Simulation summary

With GGA-PBEsol, we obtain for orthorhombic VMnO₄ (Cmmm) a mean atomic volume of 9 Å^3/atom.
With MN15, we obtain for tetragonal In₂NaAgS₄ (I4̄2m) a calculated energy band gap of 3.4 eV.